Simulation summary

C49-TiSi2 on 4H-SiC(0001) by r2SCAN with HSE06 band edges (remark: this method failed its lab check) -> Schottky barrier Φ_n 1.02 eV, Schottky barrier Φ_p 2.11 eV
P6/mmm YCu5(10-10) on Pnma Cs2S(101) by r2SCAN+rVV10 with HSE06 band edges (remark: this method failed a lab check: a barrier's change between two metals on one substrate) -> Schottky barrier Φ_n 1.71 eV, Schottky barrier Φ_p 1.51 eV
Pt(111)–Al2O3(100) (β-gallia type) interface by r2SCAN+rVV10 with HSE06 band edges -> Schottky barrier Φ_n 3.80 eV
amorphous Be0.8Y0.2O1.1 on top of GaAs by r2SCAN with hybrid band edges (remark: a learned potential made the glass; this method failed its lab check) -> electron barrier height 2.821 eV, hole barrier height 3.172 eV
Im-3m Nb(100) on R-3 CaPtF6(11-20) by r2SCAN+rVV10 with HSE06 band edges (remark: this method failed a lab check: a barrier's change between two metals on one substrate) -> Schottky barrier Φ_n 1.56 eV, Schottky barrier Φ_p 3.08 eV
BaGe contact to 4H-SiC(0001) by r2SCAN with HSE06 band edges (remark: this method failed its lab check) -> Schottky barrier Φ_n 0.87 eV, Schottky barrier Φ_p 2.26 eV
I4_1/amd ZrSiO4(100) contacted by P6_3/mmc PtSn(10-11) by r2SCAN+rVV10 with HSE06 band edges (remark: this method failed a lab check: a barrier's change between two metals on one substrate) -> Schottky barrier Φ_n 2.28 eV, Schottky barrier Φ_p 4.21 eV
MgAg on CdZnTe2(001) by r2SCAN with HSE06 band edges (remark: this method failed its lab check) -> Schottky barrier Φ_n 0.29 eV, Schottky barrier Φ_p 1.19 eV
I4/mmm Ba4Sb2O(001) contacted by P4/mmm Ba2Nb5O9(001) by r2SCAN+rVV10 with HSE06 band edges (remark: this method failed a lab check: a barrier's change between two metals on one substrate) -> Schottky barrier Φ_n 1.28 eV, Schottky barrier Φ_p -0.32 eV
Cu(001)–wurtzite-structured AlN(10−10) interface by r2SCAN+rVV10 with HSE06 band edges -> Schottky barrier Φ_n 3.09 eV
Rh(001)–wurtzite-structured AlN(10−10) interface by r2SCAN+rVV10 with HSE06 band edges -> Schottky barrier Φ_n 3.43 eV
TiSi contact to BP(001) by r2SCAN with HSE06 band edges (remark: this method failed a lab check: a barrier's change between two contacts on one III–V crystal; this method failed a lab check: a barrier's change between two nitrides or other such compounds on Si or Ge) -> Schottky barrier Φ_n 0.78 eV, Schottky barrier Φ_p 1.17 eV
TiSi2 contact to CdS(10-10) by r2SCAN with HSE06 band edges (remark: this method failed a lab check: a barrier's change between two contacts on one III–V crystal; this method failed a lab check: a barrier's change between two nitrides or other such compounds on Si or Ge) -> Schottky barrier Φ_n 0.16 eV, Schottky barrier Φ_p 2.00 eV
NbSi2 contact to AlGaAs2(001) by r2SCAN with HSE06 band edges (remark: this method failed a lab check: a barrier's change between two contacts on one III–V crystal; this method failed a lab check: a barrier's change between two nitrides or other such compounds on Si or Ge) -> Schottky barrier Φ_n 0.75 eV, Schottky barrier Φ_p 0.99 eV
R-3c LaAlO3(11-20) contacted by P4_2/mnm V8N(100) by r2SCAN+rVV10 with HSE06 band edges (remark: this method failed a lab check: a barrier's change between two metals on one substrate) -> Schottky barrier Φ_n 1.00 eV, Schottky barrier Φ_p 4.24 eV
C2/m TaSb2(20-1) on I4/mmm Ba2ZrS4(001) by r2SCAN+rVV10 with HSE06 band edges (remark: this method failed a lab check: a barrier's change between two metals on one substrate) -> Schottky barrier Φ_n -0.05 eV, Schottky barrier Φ_p 1.42 eV
1L WSe2/Ir(100) by r2SCAN+rVV10 with HSE06 band edges (remark: this method failed a lab check: a barrier's change between two contacts, against spectra) -> Schottky barrier Φ_n 1.015 eV, Schottky barrier Φ_p 0.734 eV
amorphous Hf0.7Ge0.3O2 on top of 4H-SiC by r2SCAN with hybrid band edges (remark: a learned potential made the glass; this method failed a lab check: barrier for electrons) -> electron barrier height 0.836 eV
RhGe on AlN(10-10) by r2SCAN with HSE06 band edges (remark: this method failed its lab check) -> Schottky barrier Φ_n 2.60 eV, Schottky barrier Φ_p 3.01 eV
Ti3Pd5 contact to Si(111) by r2SCAN with HSE06 band edges (remark: this method failed its lab check) -> Schottky barrier Φ_n 0.53 eV, Schottky barrier Φ_p 0.59 eV
MnPd3 contact to 4H-SiC(000-1) by r2SCAN with HSE06 band edges (remark: this method failed its lab check) -> Schottky barrier Φ_n 1.01 eV, Schottky barrier Φ_p 2.12 eV
HfPd3 on SiGe(110) by r2SCAN with HSE06 band edges (remark: this method failed its lab check) -> Schottky barrier Φ_n 0.53 eV, Schottky barrier Φ_p 0.50 eV
Pt3Sn(111)–shcherbinaite-structured V2O5(001) interface by r2SCAN+rVV10 with HSE06 band edges -> Schottky barrier Φ_n 0.54 eV
Na contact to diamond(111) by r2SCAN with HSE06 band edges (remark: this method failed its lab check) -> Schottky barrier Φ_n 3.56 eV, Schottky barrier Φ_p 1.74 eV